Calculated properties

crystal & theory & remark & 0 K thermochemical threshold energy [eV] \\
\hline
electron-induced heterolytic dissociation InH$_{2}$(PH$_{3}$) → InH$_{2}$⁻ + PH$_{3}$⁺ in the gas phase & ωB97M-V//ωB97X-D3(BJ) & not checked against measurements & 8.78 \\
process NbH$_{3}$(g) + e⁻ → NbH$_{2}$(g) + H⁺(g) + 2e⁻ & r²SCAN-D4//ωB97X-D3(BJ) & not checked against measurements; a structure keeps a stray imaginary mode & 16.28 \\
PbI + I⁻ channel of DEA to gaseous PbI$_{2}$ & PBE0-D3(BJ)//ωB97X-D3(BJ) & not checked against measurements & -0.61 \\
gas-phase DEA reaction SiH$_{2}$Cl + e⁻ → SiHCl⁻ + H & CCSD(T)//ωB97X-D3(BJ) & not checked against measurements & 1.36 \\
the gas-phase dissociative ionization e⁻ + GaOCl → GaO + Cl⁺ + 2 e⁻ & r²SCAN-D4//ωB97X-D3(BJ) & not checked against measurements & 16.72 \\
process MoOBr$_{2}$(g) + e⁻ → MoOBr(g) + Br⁺(g) + 2e⁻ & ωB97M-V//ωB97X-D3(BJ) & not checked against measurements & 15.44 \\
LuO⁺ + F + 2e⁻ channel in electron ionization of gaseous LuOF & r²SCAN-D4//ωB97X-D3(BJ) & not checked against measurements & 12.62 \\
gas-phase dissociative ionization e⁻ + BH2(SMe) → BH(SMe) + H⁺ + 2 e⁻ & B2GP-PLYP-D3(BJ)//ωB97X-D3(BJ) & not checked against measurements & 17.91 \\
MoFCl⁺ + Cl + 2e⁻ channel in electron ionization of gaseous MoFCl$_{2}$ & ωB97M-V//ωB97X-D3(BJ) & not checked against measurements & 12.80 \\
electron-induced dipolar dissociation of gaseous MoSCl$_{2}$ into Cl⁻ and MoSCl⁺ & PBE0-D3(BJ)//ωB97X-D3(BJ) & not checked against measurements & 8.87 \\
gas-phase dissociative electron attachment e⁻ + ZrCpMe → ZrCp + CH3⁻ & r²SCAN-D4//ωB97X-D3(BJ) & not checked against measurements; a ground state's spin is unsure & 2.96 \\
gas-phase dissociative electron attachment e⁻ + SiCl3(NEtMe) → SiCl2(NEtMe)⁻ + Cl & ωB97M-V//ωB97X-D3(BJ) & not checked against measurements & 2.42 \\
gas-phase dissociative electron attachment e⁻ + Ge(NMe2)4 → Ge(NMe2)3 + NMe2⁻ & B2GP-PLYP-D3(BJ)//ωB97X-D3(BJ) & not checked against measurements & 2.69 \\
gas-phase electron-impact dissociative ionization In(OAc) + e⁻ → In⁺ + OAc + 2e⁻ & CCSD(T)//ωB97X-D3(BJ) & not checked against measurements & 10.20 \\
the gas-phase dissociative ionization e⁻ + SeCl → Se⁺ + Cl + 2 e⁻ & PBE0-D3(BJ)//ωB97X-D3(BJ) & not checked against measurements & 12.54 \\
gas-phase dissociative electron attachment e⁻ + ZrCl2(NMe2) → ZrCl2 + NMe2⁻ & ωB97M-V//ωB97X-D3(BJ) & not checked against measurements & 3.63 \\